First-principles data

Q³ α-cristobalite SiO2(101) surface (4.9 SiOH nm⁻²), band of the C-C stretch of CH bonded to two C and Hf (the lower in wavenumber of 2 such; one mode per cell) at the reacting site after the step O-Hf(C5H5)(NMe2)(OH)* + H2O → O-Hf(C5H5)(OH)2* + HNMe2 (earlier: HfCp(NMe2)3 binds at O-H and loses NMe2 as HNMe2, then H2O replaces the grafted group's NMe2 with OH, releasing HNMe2), cell covering 1.6 square nanometres / rev-vdW-DF2 (remark: such values missed their lab check in r2SCAN+rVV10; the product may have lower forms) / harmonic vibrational wavenumber ν̃: 1121 cm^-1
otherwise H-terminated Si(110), band of the bend of SiH bonded to three Si (4 modes per cell) beside the reacting site before the step SiH3CH3(g) → SiH3* + CH3* (at two bonded surface atoms (bare Si and bare Si)), cell covering 1.3 square nanometres / r²SCAN+rVV10 / intensity-weighted mean harmonic frequency: 630 cm^-1 / harmonic frequency ω of the deuterated analog (D for H): 470 cm^-1
pristine Ir(111) slab, band of the C-C stretch of CH bonded to two C and Ir (mixed with the skeletal bend at Ir bonded to two C and 9 Ir; the 3rd highest in wavenumber of 3 such; one mode per cell) at the reacting site after the step RuCp2 → Ru(C5H5)* + C5H5*, cell covering 1.0 square nanometres / r²SCAN+rVV10 (remark: such values missed their lab check in r2SCAN+rVV10; the product may have lower forms) / harmonic vibrational wavenumber ν̃: 980 cm^-1 / harmonic frequency ω of the deuterated analog (D for H): 945 cm^-1
α-Al2O3(0001) (hydroxylated, bridging OH: 15.3 nm⁻²), band of the Al-O stretch of OH bonded to two Al (mixed with the Al-O stretch of OH bonded to two Al and Ti; the lower in wavenumber of 2 such; one mode per cell) at the reacting site after the step O-SiMe3* + TiCl4 → O-TiCl3* + SiMe3Cl (earlier: SiMe3(NMe2) binds at O-H and loses NMe2 as HNMe2), cell covering 1.4 square nanometres / r²SCAN+rVV10 (remark: such values missed their lab check in r2SCAN+rVV10; the product may have lower forms; less sure, as it couples to atoms that were held) / harmonic vibrational wavenumber ν̃: 635 cm^-1